crystal, symmetry, system, method, remark, "defect–dislocation binding energy for q = +1, positive for attraction [eV]", "defect–dislocation binding energy for q = 0, positive for attraction [eV]"
Si, Fd-3m, "interstitial V at the perfect screw dislocation, Burgers vector 1/2⟨110⟩, line along ⟨110⟩, core structure: glide set, reconstructed with a double period, one defect per 15.4 Å of line", HSE06 on r2SCAN geometries, "the same calculation in r2SCAN missed its lab check; the clean core has a lower form, which was corrected for", 0.49, 0.81